- 4H-carborundum in P6$_{3}$mc, Mo substitutional on C, 4H polytype, hexagonal (h) C site, charge +2, Mo relaxed off the site, like an interstitial beside a vacancy: HSE06 (partly with r2SCAN force constants) + T-matrix (remark: not checked against measurements; the defect's scattering is probably a little low; a charged defect's resonance can depend on the cell's size; from a small supercell, whose images affect the defect strongly) lowest phonon scattering resonance frequency (sharp or broad) from phase-shift analysis 3.3 THz
- tetragonal InAlP$_{2}$ in P$\bar{4}$m2, Si at an interstitial site, in the growth that favours it most, with chemical potentials relative to the elements of 0 eV for Si: r2SCAN with HSE06 band edges (remark: a lower state may be missing; the guest may have taken a host atom's site; an unsure finite-size correction; not checked against measurements) defect formation energy ΔH$_{D}$,q (q = +4, E$_{F}$ = E$_{V}$) 1.06 eV
- amorphous In-Zn oxide (In:Zn = 1:2), O atom (bonded to 2 In and 2 Zn at 1.93 to 2.35 Å), defect-free, quenched sample 3: HSE06 on r2SCAN geometries (remark: such values missed their lab check; a learned potential made the glass) nuclear quadrupole coupling constant C_Q of ¹⁷O 1.64 MHz
- SnO$_{2}$ (amorphous), one He atom, at one cell's lowest site, centred 2.7 Å from the nearest atom of the undisturbed glass, closest contact He to O 2.71 Å: rev-vdW-DF2 on r2SCAN+rVV10 geometries (remark: not checked against measurements; a learned potential made the glass) solution energy E$_{sol}$ (gas-phase reference, negative = bound) -0.02 eV
- S/CoSi$_{2}$(111) (Si-Co-Si trilayer termination) at 0.9 S nm⁻², from the clean surface, 1.10 nm² cell: r2SCAN+rVV10 n$_{bb}$,broken per simulation cell 0
- amorphous In-Zn oxide (In:Zn = 1:1), O atom (bonded to 1 In and 3 Zn at 2.04 to 2.14 Å), defect-free, quenched sample 6: HSE06 on r2SCAN geometries (remark: such values missed their lab check; a learned potential made the glass) nuclear quadrupole coupling constant C_Q of ¹⁷O -2.72 MHz
- non-crystalline In–Ga–Zn oxide with [In]:[Ga]:[Zn] = 1:3:2, Ga atom (bonded to 4 O; 3.11 Å from the defect) at interstitial H (charge +1; as a hydroxyl; nearest metals Ga at 2.3 Å, Ga at 2.4 Å, Zn at 2.5 Å, Zn at 2.9 Å and Ga at 3.1 Å): LAK on r2SCAN geometries (remark: such values missed their lab check; a learned potential made the glass; includes a lasting rearrangement of the glass) ⁷¹Ga quadrupolar coupling constant C_Q 11.1 MHz
- perovskite SrZrO$_{3}$ supercell of 8 formula units with 2 Zr replaced by In and 1 O removed, lowest arrangement found, stress-free, space group Pm, pseudocubic axes a ≤ b ≤ c: GGA-PBEsol (remark: the same calculation in PBEsol on the r2SCAN+rVV10 structure missed its lab check) aa component of the electronic dielectric tensor 4.45, ε$_{∞}$ (E ∥ b) 4.66, clamped-ion dielectric constant in the c direction 4.65
- H$_{2}$O$_{2}$-mediated Ga-N cleavage of cluster Ga(OH)F(H$_{2}$O)-NHGa(OH)$_{2}$(H$_{2}$O) (modelling GaN) in aqueous solution, O-O bond kept, 3 further explicit waters, etchant at 1 mol/L, a path on which the metal first binds the new group: LC-ωPBE-D3(BJ)/SMD//B3LYP-D4 (remark: this method missed its lab check; the change with temperature is unreliable; the metal has fewer neighbors than in many solids, so may react far more easily than its film; the metal may hold too few waters; ωB97M-V's barriers on metals are below measured ones; forms with a further bridge, which can be much lower, were left out) log10 of the Eyring rate constant per bond (s⁻¹) at 80 °C and 1 M etchant -0.4
- HfZrO4 in Pc, Sc on Hf's site next to interstitial H, an ordered alloy, in its lowest form at each charge: r²SCAN (remark: not checked against measurements) (0/-2) thermodynamic transition level above the valence band edge 3.40 eV, shift per unit pressure of the (0/-2) defect level measured from the valence band edge, E$_{T}$ − E$_{V}$ 8 meV/GPa, pressure coefficient of E$_{C}$ − ε(0/-2) 5 meV/GPa
- initially clean buckled-dimer Si(100)-p(2×2) with 13.5 F atoms added per nm², one impact of a neutral 15 eV Ar atom, incident along the normal, on a line that passes 0.72 Å from F 1.0 Å above the top and 1.81 Å from Si 0.2 Å below the top, slab at 0 K, depths below the host's highest atom, negative above it: r2SCAN molecular dynamics (remark: one trajectory, not a mean) projectile KE after 1.3 fs 15.01 eV, projectile KE after 8.9 fs 14.90 eV, projectile KE after 16.7 fs 13.55 eV, projectile KE after 25.5 fs 7.09 eV, projectile KE after 39.7 fs 3.52 eV, projectile KE after 55.8 fs 2.53 eV
- hexagonal Ti (titanium) in P6$_{3}$/mmc, substitutional Sb dopant: r²SCAN local magnetic moment on Sb 0 μB, d$_{min}$(Sb-Ti) 2.90 Å
- non-crystalline In–Ga–Zn oxide with [In]:[Ga]:[Zn] = 3:1:1, O atom (bonded to 2 In and 2 Zn at 1.95 to 2.39 Å), defect-free, quenched sample 8: HSE06 on r2SCAN geometries (remark: such values missed their lab check; a learned potential made the glass; the sign means little, as η is near 1) nuclear quadrupole coupling constant C_Q of ¹⁷O 3.62 MHz
- a-SiC:H with 42 at.% H (modeled as Si$_{40}$C$_{44}$H$_{60}$), reaction Si-CH3 + H2S → Si-SH + CH4 of one molecule with one Si-CH3 bond, at one 1.89 Å bond picked as typical, with the attacked Si bonded to 4 C, and the leaving C to 3 H and 1 Si at angles of 111°, 111° and 112° to the bond, at the transition state: r2SCAN+rVV10 (remark: the glass is a bond-switching model) net charge on the attacked Si by Bader partitioning 2.62 e, atoms-in-molecules (AIM) net charge of the leaving carbon -0.32 e, net atomic charge of the molecule's S from Bader analysis -0.50 e, AIM charge on the hydrogen atom being transferred 0.10 e
- monoclinic ZrO2 in P21/c, Hg on Zr's site, charge -1, spin 1/2, about C1 symmetry, nucleus: Zr with 7 O at 2.01 to 2.33 Å, 4.67 Å from the atom with the most spin: HSE (remark: this charge is never the stable one) f-electron spin density integrated over the atomic PAW sphere 0.001 electrons
- zinc-blende gallium(III) antimonide, complex formed by a Ga-site vacancy and H at an interstitial site, charge -2, C3v symmetry: PBEsol at r2SCAN's lattice bond length r(H–Sb) at the defect centre (64-site cell, one-point Brillouin-zone sampling) 1.742 Å